According to DD-RSH-CAM, Ge on P's site in In4AsP3 (space group P-43m) (an ordered alloy) has a nearest-neighbour Ge–In distance, charge state 0 of 2.59 Å, a Ge displacement from the ideal lattice site, charge state 0 of 0.07 Å, a nearest-neighbour Ge–In distance, charge state -1 of 2.57 Å and a Ge displacement from the ideal lattice site, charge state -1 of 0.00 Å.